With r²SCAN+rVV10 with HSE06 band edges, we obtain for a tin-on-antimony substitution (Sn$_\text{Sb}$) in hexagonal Ge$_{3}$Sb$_{2}$O$_{9}$ (P6$_{3}$/m) a number of unpaired electrons in the +1 charge state of 0.00, a number of unpaired electrons in the 0 charge state of 1 and a number of unpaired electrons in the -1 charge state of 0.00.

Calculations on a rhodium vacancy defect (v$_\text{Rh}$) in cubic RhPSe (P2$_{1}$3) with r²SCAN with HSE06 band edges (remark: further charges may be stable) yield a number of unpaired electrons in the +3 charge state of 0.00, a number of unpaired electrons in the +2 charge state of 1, a number of unpaired electrons in the +1 charge state of 2, a number of unpaired electrons in the -2 charge state of 1 and a number of unpaired electrons in the -3 charge state of 0.00.

With r²SCAN with HSE06 band edges, we obtain for interstitial germanium (Ge$_\text{i}$) in monoclinic TiGeO$_{4}$ (P2$_{1}$/c) (remark: further charges may be stable) a number of unpaired electrons in the +4 charge state of 0.00, a number of unpaired electrons in the +3 charge state of 1 and a number of unpaired electrons in the +2 charge state of 0.00.

With r²SCAN+rVV10 with HSE06 band edges, we obtain for an indium vacancy defect (v$_\text{In}$) in trigonal InGeS$_{3}$ (P$\bar{3}$1m) (remark: further charges may be stable) a number of unpaired electrons in the +1 charge state of 0.00, a number of unpaired electrons in the 0 charge state of 1, a number of unpaired electrons in the -2 charge state of 1 and a number of unpaired electrons in the -3 charge state of 0.00.

With r²SCAN+rVV10 with HSE06 band edges, we obtain for Sb on Sn's site in Cu2HgSnTe4 (I-42m) a number of unpaired electrons in the +1 charge state of 0.00 and a number of unpaired electrons in the 0 charge state of 1.

Calculations on Zr on Y's site in Y2Mo3O12 (P-421m) with r²SCAN with HSE06 band edges (remark: further charges may be stable) yield a number of unpaired electrons in the +1 charge state of 0.00 and a number of unpaired electrons in the 0 charge state of 1.

With r²SCAN with HSE06 band edges, we obtain for a nitrogen-on-oxygen substitution (N$_\text{O}$) in triclinic ZnBaP$_{2}$O$_{7}$ (P$\bar{1}$) (site multiplicity 2, Wyckoff letter i, coordinates 0.27, 0.63, 0.09) a number of unpaired electrons in the +1 charge state of 0.00, a number of unpaired electrons in the 0 charge state of 1 and a number of unpaired electrons in the -1 charge state of 0.00.

Calculations on a titanium-on-aluminum substitution (Ti$_\text{Al}$) in kyanite (Al$_{2}$SiO$_{5}$) (P$\bar{1}$) (site multiplicity 2, Wyckoff letter i, coordinates 0.45, 0.7, 0.7) with r²SCAN with HSE06 band edges yield a number of unpaired electrons in the +1 charge state of 0.00, a number of unpaired electrons in the 0 charge state of 1 and a number of unpaired electrons in the -1 charge state of 2.

With r²SCAN+rVV10 with HSE06 band edges, we obtain for the hydrogen interstitial (H$_\text{i}$) in monoclinic NbSeCl$_{3}$ (P2/c) a number of unpaired electrons in the +1 charge state of 0.00, a number of unpaired electrons in the 0 charge state of 1 and a number of unpaired electrons in the -1 charge state of 0.00.

With r²SCAN with HSE06 band edges, we obtain for a nitrogen-on-silicon antisite defect (N$_\text{Si}$) in wurtzite-derived BeSiN$_{2}$ a number of unpaired electrons in the +1 charge state of 0.00, a number of unpaired electrons in the 0 charge state of 1, a number of unpaired electrons in the -1 charge state of 0.00, a number of unpaired electrons in the -2 charge state of 1 and a number of unpaired electrons in the -3 charge state of 0.00.

With r²SCAN with HSE06 band edges, we obtain for a lithium-on-calcium substitution (Li$_\text{Ca}$) in orthorhombic CaAlO$_{4}$B (Ccc2) (remark: further charges may be stable) a number of unpaired electrons in the 0 charge state of 1 and a number of unpaired electrons in the -1 charge state of 0.00.

With r²SCAN with HSE06 band edges, we obtain for a chlorine-on-oxygen substitution (Cl$_\text{O}$) in orthorhombic W$_{3}$Y$_{2}$O$_{12}$ (Pbcn) (8d: 0.16, 0.14, 0.21) a number of unpaired electrons in the +1 charge state of 0.00, a number of unpaired electrons in the 0 charge state of 1 and a number of unpaired electrons in the -1 charge state of 0.00.

With r²SCAN with HSE06 band edges, we obtain for a copper-on-aluminum antisite defect (Cu$_\text{Al}$) in monoclinic ordered CuAlTe$_{0.5}$Se$_{1.5}$ (C2) (remark: further charges may be stable) a number of unpaired electrons in the 0 charge state of 2, a number of unpaired electrons in the -1 charge state of 1 and a number of unpaired electrons in the -2 charge state of 0.00.

With r²SCAN with HSE06 band edges, we obtain for interstitial aluminum (Al$_\text{i}$) in CuAu-ordered Ga$_{0.5}$Al$_{0.5}$N (P$\bar{4}$m2) (remark: further charges may be stable) a number of unpaired electrons in the +3 charge state of 0.00 and a number of unpaired electrons in the +2 charge state of 1.

Calculations on N vacancy in α-P3N5 (C2/c) (site 8f at 0.13 0.36 0.19) with r²SCAN with HSE06 band edges (remark: further charges may be stable) yield a number of unpaired electrons in the +1 charge state of 0.00, a number of unpaired electrons in the 0 charge state of 1, a number of unpaired electrons in the -1 charge state of 0.00 and a number of unpaired electrons in the -2 charge state of 1.

Calculations on a chromium-on-niobium substitution (Cr$_\text{Nb}$) in monoclinic NbLaCa$_{2}$O$_{6}$ (Pc) with r²SCAN with HSE06 band edges yield a number of unpaired electrons in the +1 charge state of 0.00, a number of unpaired electrons in the 0 charge state of 1, a number of unpaired electrons in the -1 charge state of 2 and a number of unpaired electrons in the -2 charge state of 3.

With r²SCAN with HSE06 band edges, we obtain for a nitrogen-on-oxygen substitution (N$_\text{O}$) in trigonal BiBaSbO$_{6}$ (P$\bar{3}$1c) a number of unpaired electrons in the +3 charge state of 0.00, a number of unpaired electrons in the +2 charge state of 1, a number of unpaired electrons in the +1 charge state of 2, a number of unpaired electrons in the 0 charge state of 1 and a number of unpaired electrons in the -1 charge state of 0.00.

Calculations on interstitial H in AlV3O9 (C2/c) with r²SCAN with HSE06 band edges yield a number of unpaired electrons in the +1 charge state of 0.00 and a number of unpaired electrons in the 0 charge state of 1.

Calculations on a nitrogen-on-oxygen substitution (N$_\text{O}$) in orthorhombic In$_{2}$Ra$_{2}$O$_{5}$ (Ima2) (Wyckoff position 4b at (0.25, 0.65, 0.34)) with r²SCAN with HSE06 band edges yield a number of unpaired electrons in the 0 charge state of 1 and a number of unpaired electrons in the -1 charge state of 0.00.

Calculations on a scandium-on-magnesium substitution (Sc$_\text{Mg}$) in orthorhombic MgLi$_{2}$Br$_{4}$ (Cmmm) with r²SCAN with HSE06 band edges yield a number of unpaired electrons in the +1 charge state of 0.00 and a number of unpaired electrons in the 0 charge state of 1.

Calculations on Ga vacancy in CuGa2AsSe2 (I-4m2) with r²SCAN with HSE06 band edges (remark: further charges may be stable) yield a number of unpaired electrons in the -2 charge state of 1 and a number of unpaired electrons in the -3 charge state of 0.00.

With r²SCAN+rVV10 with HSE06 band edges, we obtain for a gallium-on-tin substitution (Ga$_\text{Sn}$) in 4H-SnS$_{2}$ (P6$_{3}$mc) a number of unpaired electrons in the +1 charge state of 0.00, a number of unpaired electrons in the 0 charge state of 1 and a number of unpaired electrons in the -1 charge state of 0.00.

With r²SCAN with HSE06 band edges, we obtain for the hydrogen interstitial (H$_\text{i}$) in monoclinic MoErO$_{4}$F (P2$_{1}$/c) a number of unpaired electrons in the +1 charge state of 0.00 and a number of unpaired electrons in the 0 charge state of 1.

Calculations on a magnesium-on-aluminum substitution (Mg$_\text{Al}$) in monoclinic Al$_{2}$Ca$_{4}$Si$_{2}$O$_{11}$ (C2) with r²SCAN with HSE06 band edges (remark: further charges may be stable) yield a number of unpaired electrons in the 0 charge state of 1 and a number of unpaired electrons in the -1 charge state of 0.00.